Calculated properties

Calculations on a beryllium–arsenic defect pair (Be_Si–As_Si) in 4H-silicon carbide (minimum-energy configuration at every charge state) with DD-r2SCAN (remark: its two charges lie on unlike sites or axes; not checked against measurements) yield a transition level above valence band (0/-1) of 0.96 eV, a pressure coefficient of the transition level's height above the valence band (0/-1) of -4 meV/GPa and a pressure coefficient of the transition level's depth below the conduction band (0/-1) of 7 meV/GPa.
With DD-r2SCAN, we obtain for titanium-site scandium (Sc_Ti) in anatase (titania) (N↑ − N↓ equivalent to 0 μB at q = +1 and 1 μB at q = 0) (remark: the same atoms are lower as another defect; the spin is unsure; may be a broken-symmetry spin state; the host itself traps this carrier about as well) a transition level above valence band (+1/0) of 0.89 eV and a transition level below conduction band (+1/0) of 3.08 eV.
Calculations on N on O's site in HfO2 (Pca21) (on the O site with 3 Hf neighbours at a mean 2.10 Å, net spin 1 μB at charge +2 and 0 μB at charge +1, in a metastable form at charge +2) with DD-r2SCAN yield a transition level above valence band (+2/+1) of 1.95 eV and a transition level below conduction band (+2/+1) of 4.93 eV.
With DD-RSH-CAM, we obtain for a phosphorus interstitial (P_i) in orthorhombic yttrium trifluoride (remark: a lower state may be missing; the host's gap may be too wide; this method missed its lab check) a transition level above valence band (-1/-3) of 9.85 eV and a transition level below conduction band (-1/-3) of 3.66 eV.
Calculations on a vacancy–silicon defect pair (V_As–Si_As) in zinc-blende gallium(III) arsenide (minimum-energy configuration at every charge state) with DD-r2SCAN (remark: the pair may not be bound) yield a transition level above valence band (0/-2) of 1.02 eV, a pressure coefficient of the transition level's height above the valence band (0/-2) of -51 meV/GPa and a pressure coefficient of the transition level's depth below the conduction band (0/-2) of 165 meV/GPa.
Calculations on interstitial Ni in rhombohedral LaAlO3 (R-3c) with G0W0@r2SCAN + r2SCAN relaxation energies (remark: not converged with the cell's size; a lower state may be missing; less sure for a partly filled d or f shell; r2SCAN misplaces the host's 4f levels; the carriers may be the host's own; a charge may not be stable; the host's gap may be too narrow; not checked against measurements) yield a transition level above valence band (+3/+2) of 0.02 eV.
Calculations on an yttrium–magnesium defect pair (Y_Al–Mg_Al) in alpha-aluminum oxide (minimum-energy configuration at every charge state) with DD-r2SCAN (remark: not checked against measurements) yield a transition level above valence band (+1/0) of 1.40 eV, a pressure coefficient of the transition level's height above the valence band (+1/0) of -13 meV/GPa and a pressure coefficient of the transition level's depth below the conduction band (+1/0) of 64 meV/GPa.
Calculations on a germanium–iron defect pair (Ge_Ga–Fe_Ga) in beta-gallium(III) oxide (minimum-energy configuration at every charge state) with DFT (r2SCAN) (remark: the pair may not be bound; not checked against measurements) yield a transition level above valence band (+2/+1) of 0.22 eV, a pressure coefficient of the transition level's height above the valence band (+2/+1) of 16 meV/GPa and a pressure coefficient of the transition level's depth below the conduction band (+2/+1) of 29 meV/GPa.
With hybrid DFT (HSE06), we obtain for a hydrogen–tungsten defect pair (H_i–W_Hf) in HfZrO4 (HZO) (Pc, no. 7) (spin magnetic moments of 2 and 1 μB in charge states +1 and 0, respectively, metastable in charge state +1) a transition level above valence band (+1/0) of 3.69 eV and a transition level below conduction band (+1/0) of 1.93 eV.
With DD-RSH-CAM, we obtain for vanadium (V, which isn't a vacancy) on Mg's site in rutile MgF2 (P42/mnm) (remark: less sure for a partly filled d or f shell; the carriers may be the host's own; a charge may not be stable; the host's gap may be too wide; this method missed its lab check) a transition level above valence band (+3/+2) of 1.18 eV and a transition level below conduction band (+3/+2) of 13.04 eV.
Calculations on C on S's site beside a vacancy of S across the layer in free-standing monolayer 2H-WS2 with dielectric-dependent range-separated hybrid r2SCAN (remark: a charge is only barely stable; such values missed their lab check) yield a transition level above valence band (+1/0) of 0.13 eV, a transition level below conduction band (+1/0) of 2.80 eV and a transition level relative to the vacuum level (+1/0) of -6.30 eV.
Calculations on aluminum-site iridium (Ir_Al) in GaAl3P4 (P-43m, no. 215) (ordered alloy) with hybrid DFT (HSE06) (remark: spin-orbit coupling matters here, and is left out; less sure for a partly filled d or f shell; a charge may not be stable) yield a transition level above valence band (-1/-2) of 2.26 eV and a transition level below conduction band (-1/-2) of 0.05 eV.
Calculations on Gd at the Ge position in Ge₄Se₃S (P1̄) (at the 2i position of the ordered alloy, a site surrounded by 1 S and 2 Se atoms at 2.53 Å on average) with DD-RSH-CAM + a hydrogenic model with r2SCAN's band mass (remark: this method missed its lab check; 4f levels left out) yield a transition level above valence band (+1/0) of 1.40 eV and a transition level below conduction band (+1/0) of 0.01 eV.
With hybrid DFT (HSE06), we obtain for cadmium-site phosphorus (P_Cd) in Mg3CdTe4 (P-43m, no. 215) (ordered alloy) (remark: spin-orbit coupling matters here, and is left out; a charge may not be stable; the host's gap may be too narrow) a transition level above valence band (+2/+1) of 0.22 eV, a transition level below conduction band (+2/+1) of 2.53 eV, a transition level above valence band (+1/0) of 1.51 eV, a transition level below conduction band (+1/0) of 1.24 eV, a transition level above valence band (0/-1) of 1.52 eV and a transition level below conduction band (0/-1) of 1.24 eV.
Calculations on an additional ruthenium atom in the amorphous Ge2As3Se5 matrix (lowest-energy site per supercell, averaged over supercells) with PBEsol on r2SCAN geometries (remark: not checked against measurements; a learned potential made the glass; the guest binds to a flaw of the glass in some cells; charge or spin leaves the guest in some cells; a charge between them is left out, as it didn't stay on the guest; inside a band) yield a transition level above valence band (+4/+2) of -0.58 eV.
With r2SCAN with HSE06 band edges, we obtain for a silver interstitial (Ag_i) in Ga3AlP4 (P-43m, no. 215) (ordered alloy) (remark: a lower state may be missing; less sure for a partly filled d or f shell) a transition level above valence band (+1/-1) of 1.88 eV and a transition level below conduction band (+1/-1) of 0.41 eV.
Calculations on nitrogen-site antimony (Sb_N) in w-aluminum nitride (spin magnetic moments of 1 and 0 μB in charge states +5 and +4, respectively, metastable in charge state +4) with HISS (remark: one charge is never the lowest (negative U); the spin is unsure; an unsure charge correction; this method missed its lab check) yield a transition level above valence band (+5/+4) of 1.19 eV and a transition level below conduction band (+5/+4) of 5.43 eV.
Calculations on a cobalt interstitial (Co_i) in 2H-molybdenum ditelluride (P63/mmc, no. 194) with G0W0@r2SCAN + r2SCAN+rVV10 relaxation energies (remark: a lower state may be missing; less sure for a partly filled d or f shell; not converged with the cell's size; not checked against measurements) yield a transition level above valence band (0/-1) of 0.70 eV.
Calculations on a vacancy–magnesium defect pair (V_C–Mg_C) in cubic diamond (carbon) (minimum-energy configuration at every charge state) with DD-r2SCAN (remark: the spin is unsure) yield a transition level above valence band (0/-1) of 2.52 eV, a pressure coefficient of the transition level's height above the valence band (0/-1) of 0 meV/GPa and a pressure coefficient of the transition level's depth below the conduction band (0/-1) of 5 meV/GPa.
With r2SCAN with HSE06 band edges, we obtain for interstitial N in InAl3P4 (P-43m) (an ordered alloy) (remark: a lower state may be missing; a charge may not be stable; the host's gap may be too narrow) a transition level above valence band (+2/+1) of 0.14 eV and a transition level below conduction band (+2/+1) of 2.26 eV.
Calculations on interstitial Pd in HfSiO4 (I41/amd) with r2SCAN with HSE06 band edges (remark: a lower state may be missing; less sure for a partly filled d or f shell; the host's gap may be too narrow) yield a transition level above valence band (+2/+1) of 2.35 eV, a transition level below conduction band (+2/+1) of 4.90 eV, a transition level above valence band (+1/0) of 3.44 eV, a transition level below conduction band (+1/0) of 3.81 eV, a transition level above valence band (0/-2) of 5.54 eV and a transition level below conduction band (0/-2) of 1.71 eV.
With DFT (r2SCAN), we obtain for an iron–beryllium defect pair (Fe_Ga–Be_Ga) in α-gallium(III) nitride (minimum-energy configuration at every charge state) (remark: its two charges lie on unlike sites or axes; not checked against measurements) a transition level above valence band (0/-1) of 0.51 eV, a pressure coefficient of the transition level's height above the valence band (0/-1) of -3 meV/GPa and a pressure coefficient of the transition level's depth below the conduction band (0/-1) of 38 meV/GPa.
Calculations on Mo on Ba's site in tetragonal BaTiO3 (P4mm) with hybrid DFT (HSE06) (remark: the perfect host is probably unstable at 0 K; less sure for a partly filled d or f shell; the host's gap is unsure) yield a transition level above valence band (+2/+1) of 2.63 eV and a transition level below conduction band (+2/+1) of 0.72 eV.
With r2SCAN with HSE06 band edges, we obtain for a palladium interstitial (Pd_i) in MgZn3Se4 (P-43m, no. 215) (ordered alloy) (remark: a lower state may be missing; less sure for a partly filled d or f shell; a charge may not be stable; the host's gap may be too narrow) a transition level above valence band (+2/+1) of 0.21 eV and a transition level below conduction band (+2/+1) of 2.42 eV.
Calculations on cadmium-site vanadium in greenockite (cadmium sulphide) with hybrid DFT (HSE06) (remark: less sure for a partly filled d or f shell; this method missed its lab check) yield a transition level above valence band (+1/0) of 1.79 eV and a transition level below conduction band (+1/0) of 0.44 eV.
Calculations on an extra W atom in amorphous GeS2 (mean over cells' lowest sites) with r2SCAN+rVV10 on r2SCAN geometries (remark: not checked against measurements; a learned potential made the glass; the guest binds to a flaw of the glass in some cells; inside a band) yield a transition level above valence band (+4/+2) of -0.99 eV.